{"compound": "Ba2CaMg3", "space_group": "P4/mmm", "system": "Sr_{Ca} defect, 1 out of 4", "method": "HSE06", "density of states within about 0.4 eV of the Fermi level [states/eV per atom]": 0.807}
{"compound": "FePt2Ni(100)", "space_group": "I-4m2", "system": "thickness t = 9.3 Å", "method": "r2SCAN+rVV10", "density of states within about 0.2 eV of the Fermi level [states/eV per atom]": 0.793, "spin polarisation near the Fermi level [%]": -53.88, "largest spin moment on one atom [μB]": 3.457}
{"compound": "InGa2BAs4(010)", "space_group": "Cm", "system": "thickness t = 5.9 Å", "method": "HSE06", "electron affinity [eV]": 4.77}
{"compound": "Zr2WGe2(100)", "space_group": "P4/mbm", "system": "thickness t = 6.8 Å", "method": "HSE06", "remark": "doubtful: it includes the strain energy of another functional's geometry", "surface energy [J/m²]": 2.51}